Computed values

[derived from HSE06, and from the study of doping limits (r2SCAN+rVV10, against HSE06's band edges)] Cu2GaAlS4 (copper gallium aluminum sulfide) (I-4): Fermi energy range ΔE_F between the two doping limits = 1.84 eV
[derived from HSE06, and from the study of doping limits (r2SCAN, against HSE06's band edges)] Ca2NF (I41/amd): Fermi energy range ΔE_F between the two doping limits = 1.76 eV
[derived from HSE06, and from the study of doping limits (r2SCAN, against HSE06's band edges)] SrGa2As2 (strontium gallium arsenide) (P2/m): Fermi energy range ΔE_F between the two doping limits = 1.76 eV
[derived from HSE06, and from the study of doping limits (r2SCAN, against HSE06's band edges)] ZnNdAsO (P4/nmm): Fermi energy range ΔE_F between the two doping limits = 1.87 eV
[derived from HSE06, and from the study of doping limits (r2SCAN, against HSE06's band edges)] Sr6ZrO8 (Fm-3m): Fermi energy range ΔE_F between the two doping limits = 3.73 eV
[derived from HSE06, and from the study of doping limits (r2SCAN+rVV10, against HSE06's band edges)] Mg3TeSe2 (Cc): Fermi energy range ΔE_F between the two doping limits = 3.29 eV
[derived from HSE06, and from the study of doping limits (r2SCAN, against HSE06's band edges)] GaZnON (Pmc21): Fermi energy range ΔE_F between the two doping limits = 0.61 eV
[derived from HSE06, and from the study of doping limits (r2SCAN+rVV10, against HSE06's band edges)] MgMo3S4 (magnesium molybdenum sulfide) (P-1): Fermi energy range ΔE_F between the two doping limits = 0.67 eV
[derived from HSE06, and from the study of doping limits (r2SCAN+rVV10, against HSE06's band edges)] Zn3TeS2 (Cc): Fermi energy range ΔE_F between the two doping limits = 2.73 eV
[derived from HSE06, and from the study of doping limits (r2SCAN, against HSE06's band edges)] Zn3Sr2As2O2 (I4/mmm): Fermi energy range ΔE_F between the two doping limits = 1.07 eV
[derived from HSE06, and from the study of doping limits (r2SCAN, against HSE06's band edges)] Sr2O2F2 (C2/m): Fermi energy range ΔE_F between the two doping limits = 1.54 eV
[derived from HSE06, and from the study of doping limits (r2SCAN, against HSE06's band edges)] CuHg2AlTe4 (I-42m): Fermi energy range ΔE_F between the two doping limits = 0.56 eV
[derived from HSE06, and from the study of doping limits (r2SCAN+rVV10, against HSE06's band edges)] CuAu-ordered GaAlAs2 (P-4m2): Fermi energy range ΔE_F between the two doping limits = 2.61 eV
[derived from HSE06, and from the study of doping limits (r2SCAN, against HSE06's band edges)] Ba4ZrN4 (barium zirconium nitride) (P-1): Fermi energy range ΔE_F between the two doping limits = 0.91 eV
[derived from HSE06, and from the study of doping limits (r2SCAN, against HSE06's band edges)] Sr2Cu2ZnO2S2 (I4/mmm): Fermi energy range ΔE_F between the two doping limits = 0.44 eV
[derived from HSE06, and from the study of doping limits (r2SCAN, against HSE06's band edges)] GaAl2N3 (gallium aluminum nitride) (Cmc21): Fermi energy range ΔE_F between the two doping limits = 4.59 eV
[derived from HSE06, and from the study of doping limits (r2SCAN+rVV10, against HSE06's band edges)] Cu2MgSnTe4 (I-42m): Fermi energy range ΔE_F between the two doping limits = 0.45 eV
[derived from HSE06, and from the study of doping limits (r2SCAN, against HSE06's band edges)] zinc-blende ZnO: Fermi energy range ΔE_F between the two doping limits = 4.48 eV
[derived from HSE06, and from the study of doping limits (r2SCAN, against HSE06's band edges)] NaInO2 (R-3m): Fermi energy range ΔE_F between the two doping limits = 3.49 eV
[derived from HSE06, and from the study of doping limits (r2SCAN, against HSE06's band edges)] SmAgO2 (samarium silver oxide) (R-3m): Fermi energy range ΔE_F between the two doping limits = 1.89 eV
[derived from HSE06, and from the study of doping limits (r2SCAN, against HSE06's band edges)] diamond-cubic Ge: Fermi energy range ΔE_F between the two doping limits = 2.87 eV
[derived from HSE06, and from the study of doping limits (r2SCAN, against HSE06's band edges)] La3YSc4O12 (lanthanum yttrium scandium oxide) (Pm): Fermi energy range ΔE_F between the two doping limits = 4.60 eV
[derived from HSE06, and from the study of doping limits (r2SCAN, against HSE06's band edges)] stannite ZnCu2SiTe4 (I-42m): Fermi energy range ΔE_F between the two doping limits = 0.47 eV
[derived from HSE06, and from the study of doping limits (r2SCAN, against HSE06's band edges)] BaSrTi2O6 (barium strontium titanium oxide) (I4mm): Fermi energy range ΔE_F between the two doping limits = 3.52 eV
[derived from HSE06, and from the study of doping limits (r2SCAN+rVV10, against HSE06's band edges)] Ba2ZnP2 (barium zinc phosphide) (Ibam): Fermi energy range ΔE_F between the two doping limits = 1.32 eV
[derived from HSE06, and from the study of doping limits (r2SCAN, against HSE06's band edges)] CdGaON (Pca21): Fermi energy range ΔE_F between the two doping limits = 1.12 eV
[derived from HSE06, and from the study of doping limits (r2SCAN, against HSE06's band edges)] Cd2SeO5 (C2/c): Fermi energy range ΔE_F between the two doping limits = 1.19 eV
[derived from HSE06, and from the study of doping limits (r2SCAN, against HSE06's band edges)] Ti2SnO6 (titanium tin oxide) (P-31m): Fermi energy range ΔE_F between the two doping limits = 2.22 eV
[derived from HSE06, and from the study of doping limits (r2SCAN, against HSE06's band edges)] Cd2ZnSe3 (cadmium zinc selenide) (Imm2): Fermi energy range ΔE_F between the two doping limits = 2.67 eV
[derived from HSE06, and from the study of doping limits (r2SCAN, against HSE06's band edges)] IrPS (P213): Fermi energy range ΔE_F between the two doping limits = 2.52 eV
[derived from HSE06, and from the study of doping limits (r2SCAN, against HSE06's band edges)] Ga2SiTe (I-42d): Fermi energy range ΔE_F between the two doping limits = 0.89 eV
[derived from HSE06, and from the study of doping limits (r2SCAN+rVV10, against HSE06's band edges)] SnHgAg2Te2Se2 (P1): Fermi energy range ΔE_F between the two doping limits = 0.33 eV